{"formula": "OsSi4P4", "sg": "P1, triclinic", "case": "(0 0 1)-oriented surface", "xc": "HSE06, with the vacuum from r²SCAN+rVV10", "HSE06-calculated ionization energy (IE) [eV]": 5.86, "EA (HSE06) [eV]": 3.76}